With AM05, we obtain for rock-salt thallous bromide an electron effective mass of 0.30 electron masses. Experiment gives TlBr (Pm-3m) an electron mass of 0.52 m_e (polaron mass, low temperature, cyclotron resonance). Calculations on Cs2Se3 [Cmc21] with GLLB-SC yield an electron effective mass of 0.58 electron masses. With rSCAN, we obtain for CsPbCl2Br perovskite [P4/mmm] an electron effective mass of 0.23 electron masses. With r2SCAN, we obtain for ordered Sn0.75Ge0.25O2 [Immm] ((100)-plane biaxial strain: +1%) an electron effective mass of 0.22 electron masses. With PBEsol, we obtain for NaMnF3 [Pm-3m] an electron effective mass of 0.54 electron masses. With PBEsol, we obtain for MgZn5O6 [R3] an electron effective mass of 0.18 electron masses. With r2SCAN, we obtain for ordered PbHf0.5Ti0.5S3 [Pmm2] (remark: doubtful) an electron effective mass of 0.76 electron masses. Calculations on Li3TaO4 (trilithium tantalate) [Pmn21] with PBEsol yield an electron effective mass of 0.67 electron masses.